1. YAlTeO6 (#163): HSE06 calculated band gap 5.71 eV
2. GaSi2O6 (#2): DD-RSH-CAM with spin-orbit coupling calculated band gap 9.02 eV
3. CaRu2P2 (#139): r2SCAN+rVV10 calculated band gap 0.00 eV
4. Li2CeAs2 (#164): HSE06 calculated band gap 1.19 eV
5. chalcopyrite CdSiAs2 (I-42d): HSE06+D3 calculated band gap 1.69 eV; vs measured: band gap = 1.55 eV (chalcopyrite, 298 K, direct)
6. Ba3Ti2O7 (#139): r2SCAN calculated band gap 2.29 eV
7. Cu2ZnSiTe4 (#82): HSE06 calculated band gap 1.27 eV; vs measured: Cu2ZnSiTe4 (tetragonal, I-42m): band gap = 1.47 eV
8. Sc2Si2O7 (#11): HSE06 calculated band gap 6.57 eV
9. M-type GdTaO4: HSE06 calculated band gap 5.73 eV
10. Ca2LaN (#166): r2SCAN calculated band gap 0.00 eV
11. Cu2InBSe4 (#82): HSE06 calculated band gap 1.76 eV
12. CaTi2SnO6 (Pmn21): r2SCAN calculated band gap 1.32 eV